Simulation summary

Ge2Si [C2/m], -0.5% (010) biaxial strain by GGA-PBEsol -> strain energy Es 0.615 meV/atom, average in-plane stress (tensile positive) -0.875 GPa
Ti3V3C2N4 [C2/m], +2.4% (001) biaxial strain, out-of-plane dimension fixed by PET-OMat-S (machine-learned potential) -> strain energy Es 19.12 meV/atom, average in-plane stress (tensile positive) 12.79 GPa
half-Heusler ScPdSb [F-43m], +0.75% (110) biaxial strain by SevenNet-l3i5+D3(BJ) (machine-learned potential) -> strain energy Es 1.025 meV/atom, average in-plane stress (tensile positive) 1.034 GPa
rock-salt lanthanum arsenide, -1.2% (001) biaxial strain by CHGNet 0.3.0 (machine-learned potential) -> strain energy Es 1.958 meV/atom, average in-plane stress (tensile positive) -0.957 GPa
CoNiAl [P3m1], -1.5% (10-10) biaxial strain by EAM (force field) -> strain energy Es 4.698 meV/atom, average in-plane stress (tensile positive) -4.353 GPa
barium disulfide (BaS2) [C2/c], +1% (001) biaxial strain by PET-OMAD-S+D3(BJ) (machine-learned potential) -> strain energy Es 0.815 meV/atom, average in-plane stress (tensile positive) 0.461 GPa
HgTe [F-43m], -1.6% uniaxial strain along [110] by Stillinger-Weber (force field) -> strain energy Es 1.109 meV/atom, applied uniaxial stress (σ > 0 for tension) -0.656 GPa
Co3NiCu4 [C2], -0.5% biaxial strain in the (100) plane by MACE-MPA-0 (machine-learned potential) -> strain energy Es 0.636 meV/atom, average in-plane stress (tensile positive) -1.802 GPa